| Compound | Space group | Functional | Excess enthalpy over a mechanical mixture of Cm WMoSe4 and Cm WHfSe4 [meV atom⁻¹] |
|---|---|---|---|
| Hf1 Mo1 Se8 W2 | No. 1 | vdW-DF2 | 21.99 |